Simulation summary

- amorphous InGaZnO4 of low density (5.24 g/cm³), O atom (of a hydroxyl; neighbours Ga at 2.00 Å (which has 5 O), In at 2.16 Å (5 O); H at 0.974 Å; 0.97 Å from the defect) at interstitial H (charge -1; as a hydroxyl; nearest metals Ga at 2.5 Å, Ga at 2.7 Å, In at 2.7 Å, Ga at 3.3 Å and Zn at 3.3 Å): LAK ΔSCF on r²SCAN geometries (remark: a learned potential made the glass; metals trap two of the electrons, and in HSE06 such forms are almost never as stable as charge +1; includes a lasting rearrangement of the glass; without the cell's charged background, about 0.2 eV higher per unit of positive charge) core-electron binding energy shift ΔCEBE of O 1s from the O mean in the defect-free film 0.56 eV
- amorphous ternary oxide containing gallium and zinc in a mole ratio of 1 to 5, O atom (neighbours Ga at 1.92 Å (which has 5 O), Zn at 1.95 Å (4 O), Zn at 2.02 Å (4 O), Zn at 2.15 Å (5 O)), defect-free, quenched sample 1: LAK ΔSCF on r²SCAN geometries (remark: not checked against measurements; a learned potential made the glass) core-electron binding energy shift ΔCEBE of O 1s from the O mean in the defect-free film 0.12 eV
- SiO<sub>2</sub>(101) (α-cristobalite, single SiOH: 4.9 nm⁻²), O atom (in Cl3H2HfO3Zr; bonded to H, Zr and Hf) of the adsorbed product of the step Zr-O-H* + HfCl4 → Zr-O-HfCl3* + HCl (earlier: ZrCl4 binds at O-H and loses Cl as HCl, then H2O replaces the grafted group's Cl with OH, releasing HCl (three times)), coverage 0.61 per nm²: r²SCAN ΔSCF on r²SCAN+rVV10 geometries (remark: not checked against measurements; the product may have lower forms) O 1s binding energy shift relative to O bonded to 2 H in gas-phase H<sub>2</sub>O -1.42 eV, O 1s CLS in the initial-state approximation, relative to O bonded to 2 H in an isolated H<sub>2</sub>O molecule 1.29 eV, final-state component ΔE<sub>final</sub> of the O 1s shift from O bonded to 2 H in H<sub>2</sub>O gas -2.71 eV
- non-crystalline In–Ga–Zn oxide with [In]:[Ga]:[Zn] = 5:1:6, O atom (of those within 4 Å) whose 1s level changes most at interstitial H (charge -1): LAK ΔSCF on r²SCAN geometries (remark: not checked against measurements; a learned potential made the glass; without the cell's charged background, about 0.2 eV higher per unit of positive charge; some sites include a lasting rearrangement of the glass; most sites probably have a lower form) mean shift in O 1s core-electron binding energy (ΔCEBE) across 16 sites, measured from the oxygen average in the defect-free film -0.13 eV, XPS binding-energy shift of O 1s from the oxygen average in the defect-free film (lowest value among 16 sites) -0.79 eV, highest O 1s core-level shift among 16 sites, relative to the mean O 1s binding energy of the defect-free film 0.67 eV, site-averaged oxygen 1s core-electron binding energy shift (ΔCEBE) for the 3 sites bonded to 2 indium and 2 zinc atoms, relative to the oxygen mean in the defect-free film -0.30 eV, site-averaged oxygen 1s core-electron binding energy shift (ΔCEBE) for the 3 sites bonded to 1 indium and 3 zinc atoms, relative to the oxygen mean in the defect-free film -0.22 eV
- amorphous Al2O3 on amorphous InGaZnO4, O atom (bonded to 3 Al at 1.81 to 1.88 Å; 0.6 Å into the amorphous Al2O3 from the interface) in a stack: PBEsol ΔSCF on HSE06 geometries (remark: atoms' shifts narrowly missed their lab check; one small model of the interface; the band offset between the layers probably has the wrong sign) O 1s core-level shift with respect to the mean binding energy in the a-InGaZnO<sub>4</sub> interior 0.23 eV, initial-state ΔBE(O 1s) vs. mean line in the a-InGaZnO<sub>4</sub> interior -0.85 eV, final-state part of the O 1s CLS (vs. a-InGaZnO<sub>4</sub> interior mean) 1.08 eV
- amorphous Ga2O3, O atom (neighbours Ga at 1.78 Å (which has 4 O), Ga at 1.78 Å (4 O); 3.63 Å from the defect) at an O vacancy (charge 0; the missing O was bonded to 3 Ga; nearest metals Ga at 1.3 Å, Ga at 1.7 Å, Ga at 2.4 Å, Ga at 3.3 Å and Ga at 3.7 Å): r²SCAN ΔSCF (remark: not checked against measurements; a learned potential made the glass) core-electron binding energy shift ΔCEBE of O 1s from the O mean in the defect-free film -0.90 eV
- m-HfO<sub>2</sub>(010) between two Mo(110) contacts (5.6 extra O/nm²), O atom (bonded to 2 Hf at 2.23 to 2.28 Å and 3 Mo at 2.27 to 2.47 Å; 1.6 Å into the monoclinic HfO2(010) from the electrode's outer plane) in a stack: PBEsol ΔSCF on r²SCAN geometries (remark: atoms' shifts narrowly missed their lab check; one small model of the interface; the shift's zero is unsure by a few tenths of an eV) O 1s core-electron binding energy shift (ΔCEBE), zeroed at the mean 3 to 5.5 Å from the metal in the monoclinic HfO<sub>2</sub>(010) layer -0.17 eV, initial-state term of the O 1s XPS chemical shift, measured from the mean peak position in monoclinic HfO<sub>2</sub>(010) at a distance of 3 to 5.5 Å from the metal 0.66 eV, final-state contribution to the O 1s core-level shift relative to the mean line 3 to 5.5 Å from the metal in monoclinic HfO<sub>2</sub>(010) -0.83 eV
- all-amorphous HfO<sub>2</sub>-on-Al<sub>2</sub>O<sub>3</sub> stack, O atom (bonded to 1 Al at 1.70 Å and 1 Hf at 1.90 Å with an angle of 147°; 1.5 Å from the defect's centre; 0.4 Å into the amorphous Al2O3 from the interface) at an O vacancy (charge +2; 0.5 Å into the amorphous Al2O3 from the interface) in a stack: PBEsol ΔSCF on HSE06 geometries (remark: atoms' shifts narrowly missed their lab check; one small model of the interface; includes a wider rearrangement of the stack) ΔBE (O 1s, same atom, with defect minus without) -0.13 eV, initial-state contribution to the O 1s core-level shift relative to the same atom without the defect -0.20 eV, screening part of the defect-induced O 1s core-level shift (same atom, with vs. without the defect) 0.07 eV
- amorphous ternary oxide containing indium and gallium in a mole ratio of 3 to 1, O atom (of a hydroxyl; neighbours In at 2.08 Å (which has 5 O), In at 2.19 Å (6 O); H at 0.970 Å; 0.97 Å from the defect) at interstitial H (charge +1; as a hydroxyl; nearest metals In at 2.6 Å, In at 2.6 Å, Ga at 2.8 Å, In at 2.8 Å and In at 3.2 Å): LAK ΔSCF on r²SCAN geometries (remark: a learned potential made the glass; includes a lasting rearrangement of the glass; without the cell's charged background, about 0.2 eV higher per unit of positive charge) core-electron binding energy shift ΔCEBE of O 1s from the O mean in the defect-free film 1.76 eV
- hydroxylated m-HfO<sub>2</sub>(-111) slab with 2.3 singly coordinated and 2.3 bridge-bonded OH groups per nm² of surface, O atom (bonded to P, and to Hf of the surface) of intact adsorbed BuPO3H2, coverage 0.76 per nm²: HSE06 ΔSCF on r²SCAN+rVV10 geometries (remark: not checked against measurements; at best metastable, as a reacted form is lower) core-level O 1s binding-energy shift (relative to O bonded to P in gaseous BuPO3H2) -0.30 eV
- wurtzite ZnO, Os<sub>Zn</sub>, charge +2, atom: O with 1 Os at 1.91 Å and 3 Zn at 2.06 to 2.11 Å, 1.9 Å from the defect: PBEsol ΔSCF on r²SCAN geometries (remark: such values missed their lab check) O 1s core-level shift (CLS) referenced to the ideal bulk crystal 1.66 eV
- non-crystalline In–Ga–Zn oxide with [In]:[Ga]:[Zn] = 2:1:1, O atom (of a hydroxyl; neighbours Ga at 1.89 Å (which has 4 O), Zn at 2.04 Å (5 O); H at 1.005 Å; 1.0 Å from the defect) at interstitial H (charge +1; as a hydroxyl; nearest metals Zn at 2.3 Å, Ga at 2.4 Å, Zn at 2.9 Å, Zn at 3.0 Å and In at 3.0 Å): r²SCAN ΔSCF (remark: a learned potential made the glass; the structure isn't a minimum in HSE06; without the cell's charged background, about 0.2 eV higher per unit of positive charge) core-electron binding energy shift ΔCEBE of O 1s from the O mean in the defect-free film 1.25 eV
- cubic Y<sub>2</sub>O<sub>3</sub>, Hf<sub>Y</sub>, charge +1, on the Y site with 6 O at 2.25 to 2.33 Å, atom: O with 1 Hf at 2.09 Å and 3 Y at 2.32 to 2.39 Å, 2.1 Å from the defect: HSE06 ΔSCF on r²SCAN geometries (remark: such values missed their lab check) O 1s core-level shift (CLS) referenced to the ideal bulk crystal 0.64 eV
- Cu2 O1 (Pn-3m, no. 224), H<sub>i</sub>, charge +1, atom: O with 1 H at 0.99 Å and 3 Cu at 1.89 to 1.90 Å, 1.0 Å from the defect: PBEsol ΔSCF on r²SCAN geometries (remark: such values missed their lab check; r2SCAN's shift here is over 100% off that measured for like bonds) O 1s core-level shift (CLS) referenced to the ideal bulk crystal 1.75 eV
- TiN(001)–amorphous HfO<sub>2</sub>–TiN(001) junction with O added at an areal density of 5.2 nm⁻², O atom (bonded to 3 Hf at 2.13 to 2.18 Å and 1 La at 3.04 Å; bonded to the added La; 4.8 Å into the amorphous HfO2 from the electrode's outer plane) at La on Hf's site (2.9 Å into the amorphous HfO2 from the electrode's outer plane) in a stack: r²SCAN ΔSCF (remark: atoms' shifts narrowly missed their lab check; one small model of the interface; the stack has a lower, rebuilt form; includes a wider rearrangement of the stack; atoms move off their sites) ΔBE (O 1s, same atom, with defect minus without) 0.63 eV
- amorphous ternary oxide containing indium and gallium in a mole ratio of 1 to 1, random atom, defect-free: r²SCAN ΔSCF (remark: not checked against measurements; a learned potential made the glass) average O 1s binding energy shift of the 3 O atoms coordinated by 3 In, with respect to the O average in the defect-free film -0.59 eV, site-averaged oxygen 1s core-electron binding energy shift (ΔCEBE) for the 5 sites bonded to 3 indium and 1 gallium atoms, relative to the oxygen mean in the defect-free film 0.19 eV, site-averaged oxygen 1s core-electron binding energy shift (ΔCEBE) for the 8 sites bonded to 1 indium and 2 gallium atoms, relative to the oxygen mean in the defect-free film 0.24 eV